Calculated properties

[DFT-PBEsol] Na6Cl5I (Cmmm): lowest optical phonon at the zone centre (negative if imaginary) = 41.21 cm⁻¹